Formula	System	Method	Remark	Result
reaction of Zn(C2H5)2 with HI to form Zn(C2H5)I and C2H6 in the gas phase	-	transition-state theory with Eckart tunneling on r2SCAN-D4//ωB97X-D3(BJ)	the same calculation in ωB97M-V missed its lab check on rates	log10 k_HPL at 100 °C (k in cm³/molecule/s) -13.2; log10 k_HPL at 200 °C (k in cm³/molecule/s) -13.2; log10 k_HPL at 300 °C (k in cm³/molecule/s) -13.2; log10 k_HPL at 400 °C (k in cm³/molecule/s) -13.2
insertion channel of the gas-phase SiH2 + Ta(CH3)3Cl2 reaction leading to Ta(SiH2CH3)(CH3)2Cl2	-	transition-state theory with Eckart tunneling on ωB97M-V//ωB97X-D3(BJ)	this method missed its lab check on rates; a lower saddle may exist; may be far slower at low pressure	log10 k_HPL at 100 °C (k in cm³/molecule/s) -15.8; log10 k_HPL at 200 °C (k in cm³/molecule/s) -15.2; log10 k_HPL at 300 °C (k in cm³/molecule/s) -14.8; log10 k_HPL at 400 °C (k in cm³/molecule/s) -14.5
gas-phase abstraction reaction of H atoms with RhCl3 to give RhCl2 and HCl	-	transition-state theory with Eckart tunneling on ωB97M-V//ωB97X-D3(BJ)	not checked against measurements; in ωB97M-V at 300 °C it's limited by collisions, so only an upper bound; a ground state's spin is unsure; needs a change of spin, so may be far slower; overstated, as the saddle lies below the reactants	log10 of the doublet-path HPL rate coefficient (cm³/molecule/s) at 100 °C -8.7; log10 of the doublet-path HPL rate coefficient (cm³/molecule/s) at 200 °C -8.6; log10 of the doublet-path HPL rate coefficient (cm³/molecule/s) at 300 °C -8.6; log10 of the doublet-path HPL rate coefficient (cm³/molecule/s) at 400 °C -8.5
gas-phase reaction MoOF4 + SiH3NHSiH3 → Mo(N(SiH3)2)(OH)F4	second reactant: a molecular model of an imide bridge; surface modeled: silicon nitride	transition-state theory with Eckart tunneling on PW6B95-D3(BJ)//ωB97X-D3(BJ)	not checked against measurements	log10 k_HPL at 100 °C (k in cm³/molecule/s) -35.7; log10 k_HPL at 200 °C (k in cm³/molecule/s) -31.5; log10 k_HPL at 300 °C (k in cm³/molecule/s) -28.6; log10 k_HPL at 400 °C (k in cm³/molecule/s) -26.6
the gas-phase abstraction Ir(EtCp)(cod) + H → Ir(cyclo[C(CH2CH2)CHCHCHCH])(cod) + H2	cod: 1,5-cyclooctadiene	transition-state theory with Eckart tunneling on ωB97M-V//ωB97X-D3(BJ)	not checked against measurements	log10 k_HPL at 100 °C (k in cm³/molecule/s) -16.1; log10 k_HPL at 200 °C (k in cm³/molecule/s) -15.1; log10 k_HPL at 300 °C (k in cm³/molecule/s) -14.4; log10 k_HPL at 400 °C (k in cm³/molecule/s) -13.8
the gas-phase reaction MoO2Br2 + B(OH)(OSiH3)2 → MoO(OB(OSiH3)2)(OH)Br2	second reactant: a molecular model of boron's hydroxyl; surface modeled: silica	transition-state theory with Eckart tunneling on PBE0-D3(BJ)//ωB97X-D3(BJ)	not checked against measurements; part of the path wasn't followed, so the barrier may be higher	log10 k_HPL at 100 °C (k in cm³/molecule/s) -26.7; log10 k_HPL at 200 °C (k in cm³/molecule/s) -24.6; log10 k_HPL at 300 °C (k in cm³/molecule/s) -23.1; log10 k_HPL at 400 °C (k in cm³/molecule/s) -22.1
reaction SiH(CH3)3(g) + Si2H6(g) → CH3SiH(CH3)SiH3(g) + SiH3CH3(g)	-	transition-state theory with Eckart tunneling on CCSD(T)//ωB97X-D3(BJ)	not checked against measurements	log10 k_HPL at 100 °C (k in cm³/molecule/s) -65.7; log10 k_HPL at 200 °C (k in cm³/molecule/s) -54.9; log10 k_HPL at 300 °C (k in cm³/molecule/s) -47.9; log10 k_HPL at 400 °C (k in cm³/molecule/s) -43.0
gas-phase protolysis Rh(acac)(cod) + HCl → Rh(cod)Cl + Hacac	Hacac: acetylacetone (enol), acac: acetylacetonate, cod: 1,5-cyclooctadiene	transition-state theory with Eckart tunneling on ωB97M-V//ωB97X-D3(BJ)	this method missed its lab check on rates	log10 k_HPL at 100 °C (k in cm³/molecule/s) -16.6; log10 k_HPL at 200 °C (k in cm³/molecule/s) -15.9; log10 k_HPL at 300 °C (k in cm³/molecule/s) -15.5; log10 k_HPL at 400 °C (k in cm³/molecule/s) -15.1
gas-phase oxidative addition Pt(CH3)2(cod) + HCl → PtH(CH3)2(cod)Cl	cod: 1,5-cyclooctadiene	transition-state theory with Eckart tunneling on PBE0-D3(BJ)//ωB97X-D3(BJ)	the same calculation in ωB97M-V missed its lab check on rates; may be far slower at low pressure	log10 k_HPL at 100 °C (k in cm³/molecule/s) -26.3; log10 k_HPL at 200 °C (k in cm³/molecule/s) -23.5; log10 k_HPL at 300 °C (k in cm³/molecule/s) -21.6; log10 k_HPL at 400 °C (k in cm³/molecule/s) -20.3
gas-phase reaction of CuCl with CH3CH2I giving the oxidative-addition product Cu(C2H5)ClI	-	transition-state theory with Eckart tunneling on CCSD(T)//ωB97X-D3(BJ)	the same calculation in ωB97M-V missed its lab check on rates; a lower saddle may exist; needs a change of spin, so may be far slower; may be far slower at low pressure; the pair may be trapped as a complex; a path in another spin may be far faster; backside and radical paths weren't searched; its basis overbinds saddles with such heavy atoms, so the barrier is probably too low	log10 of the high-pressure rate constant k∞ (cm³ molecule⁻¹ s⁻¹) on the triplet potential energy surface at T = 100 °C -40.6; log10 of the high-pressure rate constant k∞ (cm³ molecule⁻¹ s⁻¹) on the triplet potential energy surface at T = 200 °C -34.7; log10 of the high-pressure rate constant k∞ (cm³ molecule⁻¹ s⁻¹) on the triplet potential energy surface at T = 300 °C -30.8; log10 of the high-pressure rate constant k∞ (cm³ molecule⁻¹ s⁻¹) on the triplet potential energy surface at T = 400 °C -28.1
the gas-phase reaction Hf(CH3)2Cp2 + cyclo[OSiH2OSiH2] → Hf(OSiH2OSiH2(cyclo[CHCHCHCHCH]))(CH3)2Cp	second reactant: a molecular model of a siloxane ring of two Si; surface modeled: silica	transition-state theory with Eckart tunneling on PBE0-D3(BJ)//ωB97X-D3(BJ)	not checked against measurements	log10 k_HPL at 100 °C (k in cm³/molecule/s) -24.3; log10 k_HPL at 200 °C (k in cm³/molecule/s) -22.4; log10 k_HPL at 300 °C (k in cm³/molecule/s) -21.1; log10 k_HPL at 400 °C (k in cm³/molecule/s) -20.2
addition channel of the gas-phase MoO2I2 + Si2H6 reaction leading to MoO(SiH3O)(SiH3)I2	-	transition-state theory with Eckart tunneling on ωB97M-V//ωB97X-D3(BJ)	not checked against measurements; may be far slower at low pressure	log10 k_HPL at 100 °C (k in cm³/molecule/s) -32.9; log10 k_HPL at 200 °C (k in cm³/molecule/s) -29.1; log10 k_HPL at 300 °C (k in cm³/molecule/s) -26.6; log10 k_HPL at 400 °C (k in cm³/molecule/s) -24.8
gas-phase reaction Si(CH3)2(N(CH3)2)2 + Si(NH2)4 → Si(CH3)2(NH2)(N(CH3)2) + Si(NH2)3(N(CH3)2)	second reactant: a molecular model of an amino group; surface modeled: silicon nitride	transition-state theory with Eckart tunneling on ωB97M-V//ωB97X-D3(BJ)	not checked against measurements; one step's saddle wasn't found in DFT	log10 k_HPL at 100 °C (k in cm³/molecule/s) -32.7; log10 k_HPL at 200 °C (k in cm³/molecule/s) -29.4; log10 k_HPL at 300 °C (k in cm³/molecule/s) -27.1; log10 k_HPL at 400 °C (k in cm³/molecule/s) -25.5
the gas-phase reaction Si(CH3)3(N(CH3)2) + cyclo[OSiH2OSiH2] → Si(CH3)3(OSiH2OSiH2N(CH3)2)	second reactant: a molecular model of a siloxane ring of two Si; surface modeled: silica	transition-state theory with Eckart tunneling on r2SCAN-D4//ωB97X-D3(BJ)	not checked against measurements; overstated, as the saddle lies below the reactants	log10 k_HPL at 100 °C (k in cm³/molecule/s) -18.1; log10 k_HPL at 200 °C (k in cm³/molecule/s) -17.7; log10 k_HPL at 300 °C (k in cm³/molecule/s) -17.4; log10 k_HPL at 400 °C (k in cm³/molecule/s) -17.2
gas-phase addition Nb((CH3)3CN)(N(CH3)2)3 + HCl → Nb((CH3)3CNH)(N(CH3)2)3Cl	-	transition-state theory with Eckart tunneling on ωB97M-V//ωB97X-D3(BJ)	not checked against measurements; overstated, as the saddle lies below the reactants; may be far slower at low pressure	log10 k_HPL at 100 °C (k in cm³/molecule/s) -9.5; log10 k_HPL at 200 °C (k in cm³/molecule/s) -10.0; log10 k_HPL at 300 °C (k in cm³/molecule/s) -10.5; log10 k_HPL at 400 °C (k in cm³/molecule/s) -10.9
the gas-phase reaction Si(CH3)3(OCH3) + Si(OH)(OSiH3)3 → Si(CH3)3(OSi(OSiH3)3) + CH3OH	second reactant: a molecular model of a lone silanol; surface modeled: silica	transition-state theory with Eckart tunneling on PW6B95-D3(BJ)//ωB97X-D3(BJ)	not checked against measurements	log10 k_HPL at 100 °C (k in cm³/molecule/s) -30.3; log10 k_HPL at 200 °C (k in cm³/molecule/s) -27.6; log10 k_HPL at 300 °C (k in cm³/molecule/s) -25.8; log10 k_HPL at 400 °C (k in cm³/molecule/s) -24.6
homogeneous gas reaction in which WF6 and AlH3 swap ligands to yield WHF5 and AlH2F	-	transition-state theory with Eckart tunneling on r2SCAN-D4//ωB97X-D3(BJ)	not checked against measurements; overstated, as the saddle lies below the reactants; the pair may be trapped as a complex	log10 k_HPL at 100 °C (k in cm³/molecule/s) -12.1; log10 k_HPL at 200 °C (k in cm³/molecule/s) -12.1; log10 k_HPL at 300 °C (k in cm³/molecule/s) -12.1; log10 k_HPL at 400 °C (k in cm³/molecule/s) -12.1
the gas-phase silylation MoO2I2 + SiH4 → MoO2(SiH3)I + HI	-	transition-state theory with Eckart tunneling on CCSD(T)//ωB97X-D3(BJ)	not checked against measurements; its basis overbinds saddles with such heavy atoms, so the barrier is probably too low	log10 k_HPL at 100 °C (k in cm³/molecule/s) -34.9; log10 k_HPL at 200 °C (k in cm³/molecule/s) -30.2; log10 k_HPL at 300 °C (k in cm³/molecule/s) -27.0; log10 k_HPL at 400 °C (k in cm³/molecule/s) -24.8
gas-phase protolysis Mo(N(CH3)2)4 + HCl → Mo(N(CH3)2)3Cl + HN(CH3)2	-	transition-state theory with Eckart tunneling on ωB97M-V//ωB97X-D3(BJ)	this method missed its lab check on rates; overstated, as the saddle lies below the reactants	log10 k_HPL at 100 °C (k in cm³/molecule/s) -11.0; log10 k_HPL at 200 °C (k in cm³/molecule/s) -11.1; log10 k_HPL at 300 °C (k in cm³/molecule/s) -11.2; log10 k_HPL at 400 °C (k in cm³/molecule/s) -11.3
addition channel of the gas-phase MoO2Cl2 + BCl3 reaction leading to MoO(BCl2O)Cl3	-	transition-state theory with Eckart tunneling on PBE0-D3(BJ)//ωB97X-D3(BJ)	not checked against measurements; part of the path wasn't followed, so the barrier may be higher; may be far slower at low pressure	log10 k_HPL at 100 °C (k in cm³/molecule/s) -15.4; log10 k_HPL at 200 °C (k in cm³/molecule/s) -15.4; log10 k_HPL at 300 °C (k in cm³/molecule/s) -15.3; log10 k_HPL at 400 °C (k in cm³/molecule/s) -15.3
the gas-phase reaction Si(CH3)3(N(CH3)2) + SiH(OSiH3)3 → SiH(CH3)3 + Si(OSiH3)3(N(CH3)2)	second reactant: a molecular model of a hydride; surface modeled: silica	transition-state theory with Eckart tunneling on ωB97M-V//ωB97X-D3(BJ)	not checked against measurements	log10 k_HPL at 100 °C (k in cm³/molecule/s) -32.0; log10 k_HPL at 200 °C (k in cm³/molecule/s) -28.9; log10 k_HPL at 300 °C (k in cm³/molecule/s) -26.9; log10 k_HPL at 400 °C (k in cm³/molecule/s) -25.4
the gas-phase oxidative addition CuCl + CH3OH → CuH(CH3O)Cl	-	transition-state theory with Eckart tunneling on r2SCAN-D4//ωB97X-D3(BJ)	the same calculation in ωB97M-V missed its lab check on rates; needs a change of spin, so may be far slower; may be far slower at low pressure; the pair may be trapped as a complex; a path in another spin may be far faster	log10 of the high-pressure rate constant k∞ (cm³ molecule⁻¹ s⁻¹) on the triplet potential energy surface at T = 100 °C -38.5; log10 of the high-pressure rate constant k∞ (cm³ molecule⁻¹ s⁻¹) on the triplet potential energy surface at T = 200 °C -33.1; log10 of the high-pressure rate constant k∞ (cm³ molecule⁻¹ s⁻¹) on the triplet potential energy surface at T = 300 °C -29.5; log10 of the high-pressure rate constant k∞ (cm³ molecule⁻¹ s⁻¹) on the triplet potential energy surface at T = 400 °C -26.8
the gas-phase abstraction WF6 + H → WF5 + HF	-	transition-state theory with Eckart tunneling on CCSD(T)//ωB97X-D3(BJ)	not checked against measurements; strong spin-orbit coupling is left out; its basis overbinds saddles with such heavy atoms, so the barrier is probably too low	log10 k_HPL at 100 °C (k in cm³/molecule/s) -19.8; log10 k_HPL at 200 °C (k in cm³/molecule/s) -18.1; log10 k_HPL at 300 °C (k in cm³/molecule/s) -16.8; log10 k_HPL at 400 °C (k in cm³/molecule/s) -15.7
the gas-phase ligand exchange SiCl4 + Si2H6 → SiHCl3 + SiH3SiH2Cl	-	transition-state theory with Eckart tunneling on PBE0-D3(BJ)//ωB97X-D3(BJ)	not checked against measurements	log10 k_HPL at 100 °C (k in cm³/molecule/s) -37.0; log10 k_HPL at 200 °C (k in cm³/molecule/s) -32.1; log10 k_HPL at 300 °C (k in cm³/molecule/s) -28.9; log10 k_HPL at 400 °C (k in cm³/molecule/s) -26.7
homogeneous gas reaction in which SnCl4 and BH3 swap ligands to yield SnHCl3 and BH2Cl	-	transition-state theory with Eckart tunneling on CCSD(T)//ωB97X-D3(BJ)	not checked against measurements; overstated, as the saddle lies below the reactants; its basis overbinds saddles with such heavy atoms, so the barrier is probably too low	log10 k_HPL at 100 °C (k in cm³/molecule/s) -14.3; log10 k_HPL at 200 °C (k in cm³/molecule/s) -14.0; log10 k_HPL at 300 °C (k in cm³/molecule/s) -13.7; log10 k_HPL at 400 °C (k in cm³/molecule/s) -13.5
the gas-phase ligand exchange AlF3 + SiH2Cl2 → AlHF2 + SiHCl2F	-	transition-state theory with Eckart tunneling on r2SCAN-D4//ωB97X-D3(BJ)	not checked against measurements	log10 k_HPL at 100 °C (k in cm³/molecule/s) -17.7; log10 k_HPL at 200 °C (k in cm³/molecule/s) -17.0; log10 k_HPL at 300 °C (k in cm³/molecule/s) -16.5; log10 k_HPL at 400 °C (k in cm³/molecule/s) -16.2
the gas-phase silylation CuCl + SiH2Cl2 → Cu(SiHCl2) + HCl	-	transition-state theory with Eckart tunneling on PBE0-D3(BJ)//ωB97X-D3(BJ)	not checked against measurements	log10 k_HPL at 100 °C (k in cm³/molecule/s) -22.2; log10 k_HPL at 200 °C (k in cm³/molecule/s) -20.2; log10 k_HPL at 300 °C (k in cm³/molecule/s) -18.9; log10 k_HPL at 400 °C (k in cm³/molecule/s) -17.9
homogeneous gas reaction in which TiBr4 and Al(CH3)3 swap ligands to yield Ti(CH3)Br3 and Al(CH3)2Br	-	transition-state theory with Eckart tunneling on PBE0-D3(BJ)//ωB97X-D3(BJ)	not checked against measurements; overstated, as the saddle lies below the reactants	log10 k_HPL at 100 °C (k in cm³/molecule/s) -13.9; log10 k_HPL at 200 °C (k in cm³/molecule/s) -14.1; log10 k_HPL at 300 °C (k in cm³/molecule/s) -14.1; log10 k_HPL at 400 °C (k in cm³/molecule/s) -14.1
reaction of NbF5 with H2O2 to form Nb(OOH)F4 and HF in the gas phase	-	transition-state theory with Eckart tunneling on CCSD(T)//ωB97X-D3(BJ)	the same calculation in ωB97M-V missed its lab check on rates; its basis overbinds saddles with such heavy atoms, so the barrier is probably too low	log10 k_HPL at 100 °C (k in cm³/molecule/s) -16.6; log10 k_HPL at 200 °C (k in cm³/molecule/s) -16.0; log10 k_HPL at 300 °C (k in cm³/molecule/s) -15.6; log10 k_HPL at 400 °C (k in cm³/molecule/s) -15.2
gas-phase reaction WCl5 + Si(NH2)4 → W(NHSi(NH2)3)Cl4 + HCl	second reactant: a molecular model of an amino group; surface modeled: silicon nitride	transition-state theory with Eckart tunneling on ωB97M-V//ωB97X-D3(BJ) (ωB97X-V for some structures)	not checked against measurements; another of the model's groups binds in the highest saddle, which may lie too low; a far lower saddle may exist; overstated, as the saddle lies below the reactants; strong spin-orbit coupling is left out	log10 k_HPL at 100 °C (k in cm³/molecule/s) -13.2; log10 k_HPL at 200 °C (k in cm³/molecule/s) -13.7; log10 k_HPL at 300 °C (k in cm³/molecule/s) -14.1; log10 k_HPL at 400 °C (k in cm³/molecule/s) -14.3
the gas-phase oxidative addition Mo(CO)5 + H2O → MoH(OH)(CO)5	-	transition-state theory with Eckart tunneling on PBE0-D3(BJ)//ωB97X-D3(BJ)	the same calculation in ωB97M-V missed its lab check on rates; may be far slower at low pressure	log10 k_HPL at 100 °C (k in cm³/molecule/s) -28.4; log10 k_HPL at 200 °C (k in cm³/molecule/s) -25.1; log10 k_HPL at 300 °C (k in cm³/molecule/s) -22.9; log10 k_HPL at 400 °C (k in cm³/molecule/s) -21.3
the gas-phase oxidative addition MoCp2 + H2O → MoHCp2(OH)	-	transition-state theory with Eckart tunneling on PW6B95-D3(BJ)//ωB97X-D3(BJ)	the same calculation in ωB97M-V missed its lab check on rates; needs a change of spin, so may be far slower; may be far slower at low pressure	base-10 logarithm of the bimolecular rate constant in cm³ molecule⁻¹ s⁻¹ for the singlet path at 100 °C in the high-pressure limit -20.7; base-10 logarithm of the bimolecular rate constant in cm³ molecule⁻¹ s⁻¹ for the singlet path at 200 °C in the high-pressure limit -19.4; base-10 logarithm of the bimolecular rate constant in cm³ molecule⁻¹ s⁻¹ for the singlet path at 300 °C in the high-pressure limit -18.4; base-10 logarithm of the bimolecular rate constant in cm³ molecule⁻¹ s⁻¹ for the singlet path at 400 °C in the high-pressure limit -17.7